[PBE] CaLaCu4Ge4 (C2/m, #12), neutral native Cu interstitial, 30-atom supercell: density of states within about 0.4 eV of the Fermi level = 0.307 states/eV per atom
[r2SCAN] PdSn4 (Ccce, #68): density of states within about 0.4 eV of the Fermi level = 0.361 states/eV per atom
[r2SCAN] CoCuAl2 (P4/mmm, #123), neutral antisite Cu on the Al sublattice, 32-atom supercell: density of states within about 0.4 eV of the Fermi level = 0.339 states/eV per atom, spin polarisation near the Fermi level = -6.67 %, net spin moment of the cell = 5.351 μB, largest spin moment on one atom = 0.850 μB
[PBE] Ti5CN4 (R-3m, #166), neutral N monovacancy (site 1 of 2), 40-atom supercell: density of states within about 0.4 eV of the Fermi level = 0.399 states/eV per atom
[PBE] TaTiPN (I-4m2, #119): density of states within about 0.4 eV of the Fermi level = 0.627 states/eV per atom
[PBEsol] PtPdSi2 (Pmc21), Zn substituting for Pt, 12.5% Zn: density of states within about 0.4 eV of the Fermi level = 0.278 states/eV per atom
[SCAN] Cu3Se2 (Cm, #8), substitutional Te impurity at the Se site, substituted fraction x = 1/12 (remark: doubtful): density of states within about 0.4 eV of the Fermi level = 0.563 states/eV per atom
[PBEsol] TaNb2C3 (P-3m1, #164), substitutional Sb impurity at the Nb site, substituted fraction x = 1/8: density of states within about 0.4 eV of the Fermi level = 0.308 states/eV per atom
[PBE+rVV10L] Al2Cu (P-3m1, #164), substitutional Li impurity at the Cu site, +2% biaxial strain in the (0001) plane (cubic {111}), 1 in 9 substituted: density of states within about 0.4 eV of the Fermi level = 0.310 states/eV per atom
[r²SCAN+D3(BJ)] Hf3ZrTe3S2Se3 (Cm) (remark: doubtful): density of states within about 0.4 eV of the Fermi level = 0.092 states/eV per atom
[PBEsol] NiCu9 (P-6m2, #187), substitutional Ag impurity at the Cu site (site 1 of 5), 3.7% Ag-doped: density of states within about 0.4 eV of the Fermi level = 0.452 states/eV per atom, net spin moment of the cell = 0.005 μB, largest spin moment on one atom = 0.002 μB
[PBEsol] CaZn4Cu (Cmmm, #65): density of states within about 0.4 eV of the Fermi level = 0.394 states/eV per atom
[PBEsol] Na2FeZnAs2 (P-4m2, #115) (remark: not the ground state): density of states within about 0.4 eV of the Fermi level = 0.621 states/eV per atom, spin polarisation near the Fermi level = -62.30 %, largest spin moment on one atom = 2.613 μB
[LDA] CuSn3O4 (P4mm, #99): density of states within about 0.4 eV of the Fermi level = 0.212 states/eV per atom
[PBEsol] iridium: density of states within about 0.4 eV of the Fermi level = 0.942 states/eV per atom, shear modulus (Hill average) = 243.4 GPa, Young's modulus (Hill average) = 604.8 GPa, elastic constant C11 = 651.8 GPa, elastic constant C12 = 260.9 GPa, elastic constant C44 = 281.9 GPa; vs experimental value: shear modulus = 209 GPa (polycrystal, 298 K), Young's modulus = 528 GPa (fcc), C11 = 580 GPa (single crystal, 300 K), C12 = 242 GPa (single crystal, 300 K), C44 = 256 GPa (single crystal, 300 K)
[r2SCAN] MoN (P63/mmc), Mn substituting for Mo (site 1 of 2), 25% Mn: density of states within about 0.4 eV of the Fermi level = 0.435 states/eV per atom, spin polarisation near the Fermi level = 13.61 %, net spin moment of the cell = 2.575 μB, largest spin moment on one atom = 2.834 μB